Calculated properties

Calculations on the FeRh3Al2 (101) surface (P4/mmm, #123) (5.6 Å thick film) with N12 yield a work function of 4.02 eV. Calculations on N_i^{0} in Ca4Mg (Cc, #9) (30-atom supercell) with r²SCAN+D3(BJ) yield a density of states within about 0.4 eV of the Fermi level of 0.954 states/eV per atom. Calculations on BaCaPtAl (R3m, #160) with HSE yield a density of states within about 0.4 eV of the Fermi level of 0.752 states/eV per atom. With SOGGA, we obtain for V_Pt^{0} (next to 4 Hf and 8 Pt) in ScHfPt6 (P4/mmm, #123) (32-atom supercell) (remark: doubtful) a density of states within about 0.4 eV of the Fermi level of 0.436 states/eV per atom. Calculations on the GaAlGe (110) surface (F-43m, #216) (8.8 Å thick film) with LDA (remark: doubtful: it includes the strain energy of another functional's geometry) yield a surface energy of 0.86 J/m2. With optB88-vdW, we obtain for YNbN2 (P63/mmc) a density of states within about 0.4 eV of the Fermi level of 0.029 states/eV per atom. With DD-r²SCANH, we obtain for As_Se (site 2 of 2) in Mg2SeTe (Cm, #8) (1 out of 12) a calculated gap between filled and empty levels of 1.866 eV, a net spin moment of the cell of 1 μB and a largest spin moment on one atom of 0.459 μB. Calculations on the (311) face of purple gold (AuAl2) (12.7 Å thick film) with vdW-DF2 yield a density of states within about 0.2 eV of the Fermi level of 0.451 states/eV per atom. Calculations on the pyrite-type sodium superoxide (110) surface (7.7 Å thick film) with GGA-PBEsol (remark: doubtful: the cells may be in different spin or electronic states, so their differences needn't come from the stated change) yield a surface energy of 0.04 J/m2. With HSE, we obtain for a neutral Cu interstitial in MgZn7SSe7 (Cm) (32-atom cell) a calculated widest gap near the Fermi level of 2.306 eV and a calculated gap between filled and empty levels of 0.000 eV. Calculations on a neutral Pd-on-Bi antisite in Pd9ZnBi2 (P4/mmm) (24-atom cell, from the pure elements) with PET-MAD-S 1.6 (machine-learned potential) yield a formation energy of 1.06 eV. With r²SCAN+D3(BJ), we obtain for a 2D form of SnZnS2 (Cm, #8) (1 layer thick) a cleavage energy of 0.40 J/m2. Calculations on the Sc5IrPt4 (101) surface (P4/mmm, #123) (12.8 Å thick film) with GGA-PBEsol yield a surface energy of 2.02 J/m2. With r²SCAN, we obtain for CdHg3Te4 (Amm2, #38) a lattice constant a of 4.652 Å, a lattice constant b of 9.293 Å and a lattice constant c of 13.12 Å. With LDA, we obtain for the (10-10) surface of RhCo (P-3m1) (9.0 Å film) (remark: doubtful: it includes the strain energy of another functional's geometry) a surface energy of 3.02 J/m2. Calculations on a 2D form of Sn2TeSe6 (C2/m, #12) (1 layer thick) with vdW-DF-C09 yield a formation energy of -0.16 eV/atom. Calculations on Bi_Cu in chalcopyrite copper gallium telluride (1 out of 8) with vdW-DF-cx yield a calculated widest gap near the Fermi level of 0.269 eV and a calculated gap between filled and empty levels of 0.000 eV. In experiments on undoped CuGaTe2 (chalcopyrite, I-42d), the band gap is 1.18 eV. With PET-OMAD-S (machine-learned potential), we obtain for the LiLaAg2P2 (10-10) surface (P-3m1, #164) (7.4 Å thick film) a surface energy of 1.10 J/m2. Calculations on the Cu3Au-type Pd3Sn (311) surface (6.0 Å thick film) with GGA-PBEsol yield a work function of 4.60 eV. Calculations on the Ag4CuZn5 (110) surface (P4/mmm, #123) (8.3 Å thick film) with HSE yield a work function of 4.39 eV. With HSEsol, we obtain for NbCr7 (C2/m, #12) a density of states within about 0.4 eV of the Fermi level of 0.421 states/eV per atom. Calculations on Ag2Zn3Ga2 (C2/m, #12) with HSE yield a density of states within about 0.2 eV of the Fermi level of 0.250 states/eV per atom. With PET-OMat-S (machine-learned potential), we obtain for Ti4CoNi3Si4 (Pm, #6) a transverse speed of sound in a polycrystal of 3.957 km/s and an elastic Debye temperature of 555.8 K. Calculations on Cu4Zn2Sn2TeS5Se2 (P1) (middle pair) with MACE-MPA-0+D3(BJ) (machine-learned potential) yield an interaction energy of the pair (negative for attraction) of 0.027 eV. Calculations on a 2D form of MoTe2 (molybdenum ditelluride) with HSE yield an ionization energy of 5.18 eV. With HSE, we obtain for H_i^{0} in NbWCo4 (P-3m1, #164) (36-atom supercell) a density of states within about 0.4 eV of the Fermi level of 0.785 states/eV per atom. Calculations on Fr2Tl3I5 (C2/m, #12) with GGA-PBEsol yield a shear modulus (Hill average) of 4.34 GPa, a Young's modulus (Hill average) of 11.65 GPa, a Poisson's ratio (Hill average) of 0.342, a longitudinal speed of sound in a polycrystal of 1.761 km/s and a transverse speed of sound in a polycrystal of 0.863 km/s. With SCAN+rVV10, we obtain for Ag substituting for Nb in beta-Nb2C (P-31m) (1 in 18) (remark: doubtful: it includes the strain energy of another functional's geometry) a substitution energy of 3.44 eV. Calculations on the Cd2OTe (110) surface (I-42d, #122) (8.2 Å thick film) with r²SCAN yield a mean distance to the nearest neighbour of 2.299 Å, a distance between the film's outermost nuclei of 6.952 Å and a shortest distance between two atoms of 2.091 Å. Calculations on Fe_Pt^{0} (next to 4 Fe, 4 Ni and 4 Pt) in Fe2Pt3Ni3 (I4122, #98) (32-atom supercell, referenced to the pure elements) with GGA-PBEsol yield a formation energy of 0.23 eV. Calculations on Mg2AlIn3Te8 (C2, #5) with MGGAC yield a mean electron effective mass of 0.25 m_e. Calculations on Cu5Sn (R32, #155) with HSE yield a calculated band gap of 0.00 eV. Experiment gives Cu5Sn (phase not stated) a band gap of 0 eV (metallic, no gap).